First-principles data

formula  symmetry  method  volume per atom [Å^3/atom]
SrCaZn2O4  Pmn21  MACE-MPA-0 (machine-learned potential)  13.4
CaAl2Se2Te2  Cccm  LDA  26.7
SrGeSe3  C2/m, #12  PET-MAD-S 1.6 (machine-learned potential)  28.2
Ti2Au2Al3Ga  Fmmm  PET-MAD-S 1.6 (machine-learned potential)  15.6
CdSnZn2Te4  C2/m, #12  r2SCAN  26.5
TiRhP  P-62m, #189  SevenNet-l3i5 (machine-learned potential)  14.1
BaSrRhH5  Imm2, #44  r2SCAN  15.0
WCo4  I4/m  PBEsol  11.1